Simulation summary

formula; symmetry; case; method; remark; isotropic ⁶⁹Ga hyperfine coupling a [MHz]; axial ⁶⁹Ga hyperfine coupling b (A∥ = a + 2b) [MHz]
gallium(III) nitride; -; sodium-for-gallium substitution (Na(Ga)), charge +1, spin 3/2, about C3v symmetry, nucleus: Ga with 4 N at 1.93 to 1.94 Å, 1.94 Å from the atom with the most spin, mean of 6 alike; DD-PBE0 on HSE06 geometries; the isotropic part lacks core polarization; -32.0; 0.50
beta-Ga2O3; C2/m; interstitial N, charge +2, spin 1/2, about C1 symmetry, nucleus: Ga with 6 O at 1.91 to 2.17 Å, 3.28 Å from the atom with the most spin; DD-PBE0 on HSE06 geometries; the isotropic part lacks core polarization; 28.7; 3.36
indium gallium zinc oxide; P2/m, No. 10; iron-for-gallium substitution (Fe(Ga)), Ga and Zn ordered in rows, charge +1, spin 2, about Cs symmetry, nucleus: Ga with 5 O at 1.87 to 2.15 Å, 3.32 Å from the atom with the most spin, mean of 2 alike; r²SCAN on HSE06 geometries; "the isotropic part lacks core polarization; in a test radical the isotropic part was over 25% off the all-electron value"; 9.40; 0.95